Relaxed structures from a DFT study of one Cs atom on free-standing monolayer 1H-MoSe2 with a vacancy of one Mo and three of its Se neighbours (cut from the upper face)

They can include metastable forms and reference structures, such as a clean host or a free molecule. Learned potentials proposed many of the starting structures, and made any amorphous part.

A slab (CsMo26Se51, net moment 1 μB), relaxed in r2SCAN+rVV10:
78
Lattice="14.8664 8.5831 0 -14.8664 8.5831 0 0 0 17" pbc="T T F"
Se 9.841 7.639 5.591
Se -3.343 13.302 5.575
Se 3.329 13.324 5.596
Se 0 13.354 5.554
Se 3.276 1.944 5.661
Se -3.235 1.958 5.668
Se 1.617 4.728 5.726
Se -8.248 4.776 5.689
Se -4.942 4.778 5.705
Se -1.621 4.762 5.705
Se 4.94 4.77 5.705
Se 8.225 4.757 5.667
Se -6.598 7.635 5.703
Se -3.293 7.637 5.717
Se 0.002 7.618 5.736
Se 3.287 7.628 5.713
Se 6.581 7.633 5.691
Se -9.904 7.672 5.656
Se -8.27 10.491 5.705
Se -4.962 10.477 5.688
Se -1.636 10.49 5.696
Se 1.645 10.49 5.7
Se 4.962 10.48 5.688
Se 8.273 10.502 5.688
Se 13.261 7.728 5.764
Se -13.45 7.837 6.112
Mo -1.715 14.318 7.127
Mo 11.488 8.527 7.197
Mo 1.697 14.3 7.169
Mo -4.934 2.86 7.342
Mo -9.94 5.747 7.31
Mo 6.601 5.727 7.348
Mo 9.914 5.734 7.275
Mo -11.511 8.623 7.297
Mo 8.255 8.577 7.332
Mo -6.607 11.446 7.342
Mo 6.609 11.444 7.341
Mo -3.307 11.462 7.324
Mo 0.001 11.51 7.32
Mo 3.311 11.461 7.333
Mo 1.69 2.806 7.37
Mo -1.635 2.89 7.38
Mo 4.943 2.861 7.363
Mo -6.601 5.73 7.358
Mo -3.296 5.728 7.367
Mo -0.005 5.699 7.389
Mo 3.296 5.72 7.366
Mo -8.257 8.579 7.361
Mo -4.954 8.591 7.367
Mo -1.647 8.6 7.377
Mo 1.649 8.596 7.376
Mo 4.947 8.587 7.362
Se -0.021 1.346 8.298
Se -3.26 13.443 8.916
Se 3.247 13.42 8.946
Se -0.025 13.609 8.878
Se -1.669 4.737 9.042
Se 1.666 4.696 9.017
Se -4.955 4.753 9.011
Se 4.962 4.771 9.013
Se 8.289 4.786 8.973
Se -9.949 7.616 8.994
Se -6.608 7.632 9.023
Se -3.303 7.644 9.028
Se 0.002 7.637 9.035
Se 3.301 7.635 9.029
Se 6.618 7.635 9.007
Se 9.958 7.6 8.956
Se -11.578 10.422 9.044
Se 11.605 10.356 8.961
Se -8.254 10.497 9.009
Se -4.942 10.521 9.005
Se 4.95 10.511 9.005
Se 8.273 10.488 8.992
Se -1.638 10.557 8.993
Se 1.639 10.554 8.995
Se 6.576 13.366 8.981
Cs -0.09 2.642 11.446

A slab (CsMo26Se51, net moment 1 μB), relaxed in r2SCAN+rVV10:
78
Lattice="14.8664 8.5831 0 -14.8664 8.5831 0 0 0 17" pbc="T T F"
Se 9.859 7.626 5.9
Se -3.333 13.283 5.88
Se 3.355 13.318 5.907
Se 0.02 13.369 5.884
Se -3.202 1.933 5.977
Se 3.294 1.931 5.975
Se -1.587 4.733 6.014
Se 1.643 4.709 6.034
Se -8.222 4.764 5.995
Se -4.91 4.758 6.008
Se 4.957 4.757 6.008
Se -6.569 7.617 6.006
Se -3.26 7.617 6.024
Se 0.027 7.598 6.048
Se 3.303 7.617 6.021
Se 6.599 7.623 5.996
Se -9.881 7.662 5.966
Se 13.27 7.705 6.022
Se -8.245 10.473 6.007
Se -4.933 10.458 5.995
Se -1.609 10.48 6.007
Se 1.663 10.485 6.013
Se 4.979 10.469 5.997
Se 8.293 10.488 5.99
Se -6.628 13.322 5.967
Se -13.447 7.847 6.466
Mo -1.739 14.331 7.433
Mo 11.525 8.489 7.498
Mo 1.749 14.305 7.491
Mo -4.914 2.837 7.642
Mo -9.91 5.736 7.62
Mo 6.619 5.713 7.649
Mo -11.48 8.613 7.615
Mo 8.274 8.567 7.638
Mo -6.583 11.429 7.645
Mo -3.281 11.447 7.635
Mo 6.632 11.431 7.648
Mo 0.021 11.504 7.632
Mo 3.333 11.454 7.645
Mo -4.945 14.297 7.576
Mo 1.712 2.805 7.696
Mo -1.602 2.869 7.699
Mo -6.57 5.712 7.661
Mo -3.259 5.703 7.672
Mo 0.024 5.672 7.701
Mo 3.312 5.706 7.673
Mo -8.226 8.563 7.666
Mo -4.924 8.57 7.672
Mo -1.621 8.585 7.686
Mo 1.671 8.586 7.686
Mo 4.966 8.573 7.668
Mo -9.895 11.431 7.665
Se 0.015 1.389 8.706
Se -3.262 13.428 9.231
Se -0.009 13.617 9.173
Se -4.921 4.732 9.313
Se 1.691 4.683 9.341
Se -8.257 4.769 9.288
Se 4.981 4.757 9.317
Se -9.914 7.606 9.307
Se -6.577 7.613 9.327
Se -3.273 7.619 9.335
Se 0.026 7.615 9.343
Se 3.32 7.621 9.337
Se 6.635 7.621 9.311
Se 9.975 7.578 9.259
Se 11.624 10.337 9.257
Se -11.538 10.42 9.349
Se -8.228 10.482 9.313
Se -4.92 10.499 9.309
Se -1.613 10.541 9.304
Se 1.659 10.544 9.305
Se 4.972 10.497 9.312
Se 8.294 10.477 9.298
Se -6.567 13.351 9.276
Se 3.287 13.408 9.266
Se -1.638 4.706 9.359
Cs 13.231 7.649 11.12

A slab (CsMo26Se51, net moment 1 μB), relaxed in r2SCAN+rVV10:
78
Lattice="14.8664 8.5831 0 -14.8664 8.5831 0 0 0 17" pbc="T T F"
Cs -0.002 1.866 5.956
Se -0.001 13.318 7.541
Se -3.311 1.931 7.638
Se 3.308 1.931 7.636
Se -9.86 7.65 7.624
Se 9.861 7.652 7.628
Se -3.324 13.312 7.587
Se 3.323 13.31 7.586
Se -1.65 4.74 7.709
Se 1.646 4.741 7.707
Se -8.251 4.766 7.676
Se -4.953 4.772 7.707
Se 4.951 4.773 7.706
Se 8.25 4.767 7.677
Se -6.584 7.629 7.692
Se -3.293 7.63 7.706
Se -0.001 7.605 7.728
Se 3.291 7.63 7.706
Se 6.583 7.629 7.692
Se -8.246 10.492 7.689
Se -4.95 10.475 7.68
Se -1.639 10.475 7.69
Se 1.637 10.475 7.689
Se 4.949 10.475 7.681
Se 8.244 10.492 7.691
Se -13.341 7.782 7.977
Se 13.347 7.788 7.994
Mo 1.667 14.277 9.149
Mo -1.666 14.277 9.151
Mo -9.939 5.738 9.293
Mo -6.611 5.726 9.348
Mo 6.609 5.726 9.348
Mo 9.938 5.739 9.295
Mo -11.468 8.585 9.253
Mo -8.241 8.574 9.344
Mo 8.239 8.574 9.345
Mo 11.465 8.589 9.26
Mo -9.9 11.431 9.345
Mo -6.59 11.442 9.336
Mo 6.588 11.442 9.337
Mo 9.898 11.432 9.347
Mo -3.301 11.455 9.323
Mo -0.001 11.492 9.317
Mo 3.299 11.454 9.323
Mo -1.776 2.865 9.391
Mo 1.772 2.866 9.388
Mo -3.302 5.732 9.366
Mo -0.001 5.68 9.374
Mo 3.299 5.731 9.365
Mo -4.944 8.587 9.358
Mo -1.651 8.586 9.367
Mo 1.649 8.586 9.367
Mo 4.942 8.586 9.358
Se -0.001 1.403 10.117
Se -3.238 13.422 10.924
Se 3.238 13.422 10.923
Se 0.001 13.573 10.898
Se -1.664 4.736 11.044
Se 1.662 4.735 11.043
Se -4.965 4.76 11.005
Se 4.962 4.759 11.004
Se -9.934 7.606 10.977
Se -6.604 7.628 11.012
Se -3.301 7.637 11.029
Se -0.001 7.613 11.02
Se 3.299 7.636 11.028
Se 6.6 7.628 11.013
Se 9.93 7.607 10.98
Se -11.537 10.392 11.022
Se 11.533 10.396 11.027
Se -8.24 10.49 10.998
Se -4.936 10.511 11.002
Se -1.638 10.536 10.99
Se 1.636 10.535 10.99
Se 4.933 10.511 11.002
Se 8.236 10.49 10.999
Se -6.569 13.364 10.975
Se 6.567 13.364 10.975

A slab (CsMo26Se51, net moment 1 μB), relaxed in r2SCAN+rVV10:
78
Lattice="14.8664 8.5831 0 -14.8664 8.5831 0 0 0 17" pbc="T T F"
Cs -1.983 15.623 5.586
Se -9.83 7.655 7.929
Se 3.37 13.304 7.898
Se 0.007 13.389 7.934
Se -3.227 1.931 8.029
Se 3.251 1.952 7.988
Se -8.205 4.759 7.992
Se -4.916 4.769 8.042
Se 1.632 4.757 8.035
Se 4.959 4.78 8.03
Se 8.273 4.78 8.038
Se -6.565 7.634 8.022
Se 3.304 7.636 8.04
Se 6.619 7.634 8.035
Se -13.208 7.706 8.029
Se 9.951 7.673 8.031
Se -8.249 10.505 8.016
Se -4.941 10.479 8.033
Se -1.635 10.488 8.045
Se 1.645 10.494 8.026
Se 4.977 10.476 8.012
Se 8.293 10.486 8.041
Se -3.304 13.333 7.985
Se -1.605 4.712 8.08
Se -3.269 7.622 8.051
Se 0.009 7.607 8.072
Se 13.591 7.897 8.782
Mo -11.495 8.529 9.526
Mo 1.773 14.318 9.476
Mo -9.897 5.732 9.598
Mo 3.325 11.467 9.648
Mo -1.696 14.294 9.605
Mo -4.928 2.865 9.702
Mo 1.663 2.886 9.715
Mo -6.584 5.728 9.675
Mo -3.275 5.72 9.709
Mo 0.021 5.686 9.729
Mo 3.305 5.725 9.69
Mo 6.613 5.729 9.689
Mo -8.239 8.581 9.662
Mo -4.932 8.581 9.698
Mo -1.634 8.591 9.714
Mo 1.663 8.597 9.701
Mo 4.965 8.588 9.689
Mo 8.268 8.579 9.704
Mo 11.511 8.652 9.716
Mo -9.913 11.44 9.663
Mo -6.593 11.441 9.681
Mo 6.623 11.447 9.666
Mo -3.298 11.451 9.691
Mo 0.011 11.504 9.66
Mo -4.916 14.325 9.679
Mo -1.662 2.826 9.762
Se 0.059 1.434 10.756
Se 0.075 13.577 11.226
Se 4.959 4.749 11.336
Se -8.272 4.788 11.298
Se -4.951 4.777 11.349
Se -9.951 7.602 11.278
Se -6.607 7.631 11.339
Se -11.574 10.36 11.29
Se -8.263 10.487 11.325
Se -4.944 10.495 11.35
Se -1.617 10.54 11.341
Se 4.957 10.519 11.327
Se 8.26 10.503 11.343
Se 1.66 10.55 11.321
Se -6.582 13.358 11.329
Se -3.262 13.389 11.338
Se 3.3 13.439 11.263
Se -1.645 4.716 11.386
Se 1.692 4.72 11.38
Se -3.285 7.634 11.369
Se 0.022 7.63 11.367
Se 3.315 7.639 11.354
Se 6.609 7.632 11.354
Se 9.933 7.615 11.371
Se 11.567 10.466 11.414

A slab (CsMo26Se51, net moment 1 μB), relaxed in r2SCAN+rVV10:
78
Lattice="14.8664 8.5831 0 -14.8664 8.5831 0 0 0 17" pbc="T T F"
Cs 1.986 15.624 5.587
Se 9.825 7.647 7.927
Se -3.374 13.298 7.897
Se -0.013 13.381 7.931
Se -3.255 1.946 7.988
Se 3.223 1.926 8.028
Se -4.964 4.772 8.029
Se -1.637 4.751 8.034
Se 4.912 4.763 8.041
Se 8.2 4.753 7.991
Se -6.624 7.628 8.034
Se -3.309 7.629 8.039
Se 3.264 7.616 8.05
Se 6.56 7.628 8.021
Se -9.957 7.667 8.03
Se 13.202 7.699 8.025
Se -8.298 10.48 8.04
Se -4.982 10.469 8.011
Se -1.651 10.487 8.025
Se 1.629 10.481 8.044
Se 4.935 10.473 8.031
Se 8.244 10.498 8.015
Se 3.297 13.328 7.983
Se 6.588 13.356 8.037
Se 1.6 4.706 8.08
Se -0.014 7.601 8.071
Se -13.599 7.894 8.784
Mo 11.49 8.52 9.523
Mo -1.775 14.311 9.475
Mo 9.891 5.726 9.597
Mo -3.33 11.46 9.647
Mo 1.685 14.288 9.603
Mo -1.668 2.881 9.716
Mo 4.923 2.859 9.701
Mo -6.618 5.723 9.688
Mo -3.31 5.718 9.689
Mo -0.026 5.68 9.728
Mo 3.271 5.714 9.708
Mo 6.58 5.721 9.674
Mo -11.517 8.646 9.715
Mo -8.273 8.572 9.703
Mo -4.97 8.582 9.688
Mo -1.668 8.591 9.701
Mo 1.629 8.585 9.713
Mo 4.927 8.575 9.696
Mo 8.234 8.574 9.661
Mo -6.628 11.44 9.665
Mo 3.292 11.445 9.689
Mo 6.588 11.435 9.68
Mo 9.908 11.432 9.662
Mo -0.016 11.497 9.659
Mo 4.91 14.319 9.677
Mo 1.658 2.821 9.762
Se -0.064 1.431 10.759
Se -0.081 13.569 11.227
Se -4.965 4.742 11.335
Se 4.947 4.771 11.348
Se 8.267 4.781 11.298
Se 6.602 7.625 11.338
Se 9.946 7.595 11.277
Se 11.57 10.352 11.289
Se -8.265 10.497 11.342
Se -4.962 10.513 11.326
Se -1.666 10.544 11.32
Se 1.612 10.534 11.339
Se 4.938 10.49 11.348
Se 8.258 10.48 11.324
Se -3.304 13.433 11.261
Se 3.255 13.384 11.334
Se 6.576 13.352 11.327
Se -1.697 4.715 11.38
Se 1.64 4.71 11.385
Se -9.939 7.608 11.369
Se -6.614 7.625 11.353
Se -3.32 7.632 11.353
Se -0.026 7.624 11.366
Se 3.28 7.628 11.368
Se -11.572 10.46 11.413

A slab (CsMo26Se51, net moment 1 μB), relaxed in r2SCAN+rVV10:
78
Lattice="14.8664 8.5831 0 -14.8664 8.5831 0 0 0 17" pbc="T T F"
Se -3.34 1.929 6.475
Se 3.349 1.981 6.456
Se -1.686 4.834 6.503
Se 1.684 4.864 6.496
Se -9.816 7.599 6.501
Se 9.834 7.625 6.503
Se -3.373 13.275 6.496
Se -0.041 13.278 6.455
Se 3.378 13.285 6.501
Se -8.236 4.755 6.616
Se -4.959 4.757 6.614
Se 4.961 4.791 6.601
Se 8.226 4.757 6.597
Se -6.579 7.612 6.61
Se -3.317 7.641 6.611
Se 6.59 7.635 6.611
Se -0.006 7.663 6.596
Se 3.312 7.668 6.608
Se -8.265 10.495 6.607
Se -4.985 10.463 6.608
Se -1.669 10.474 6.599
Se 1.646 10.493 6.606
Se 4.984 10.475 6.61
Se 8.267 10.499 6.614
Se 0.018 1.782 6.832
Se -1.541 16.257 6.823
Se -13.342 7.704 7.01
Mo -1.671 2.929 8.074
Mo 1.673 2.977 8.078
Mo 11.492 8.564 8.072
Mo -11.42 8.664 8.071
Mo 1.656 14.143 8.07
Mo -1.745 14.23 8.075
Mo -4.913 2.836 8.249
Mo 4.916 2.876 8.237
Mo -9.926 5.731 8.224
Mo -0.003 5.711 8.204
Mo 9.918 5.73 8.205
Mo 3.296 5.752 8.249
Mo -8.242 8.563 8.245
Mo -3.333 11.436 8.248
Mo 3.329 11.439 8.245
Mo -0.032 11.471 8.234
Mo -6.593 5.716 8.277
Mo -3.294 5.725 8.255
Mo 6.599 5.732 8.267
Mo -4.959 8.575 8.284
Mo -1.664 8.585 8.266
Mo 1.648 8.595 8.262
Mo 4.96 8.59 8.284
Mo 8.261 8.574 8.255
Mo -6.62 11.441 8.264
Mo 6.619 11.435 8.277
Se -3.099 1.788 9.826
Se 3.122 1.863 9.84
Se -0.052 13.53 9.837
Se -4.926 4.738 9.916
Se -1.615 4.705 9.855
Se 1.62 4.742 9.861
Se -8.281 4.781 9.909
Se 4.933 4.767 9.908
Se 8.278 4.784 9.898
Se -6.616 7.623 9.937
Se -3.298 7.615 9.933
Se -0.005 7.605 9.897
Se 3.292 7.638 9.93
Se 6.622 7.633 9.933
Se 9.984 7.629 9.855
Se -9.97 7.656 9.86
Se -8.3 10.486 9.897
Se -4.968 10.496 9.929
Se -1.661 10.511 9.907
Se 1.634 10.528 9.896
Se 4.956 10.501 9.937
Se 8.3 10.48 9.917
Se -3.297 13.392 9.861
Se 3.251 13.39 9.861
Cs -14.764 8.522 10.544
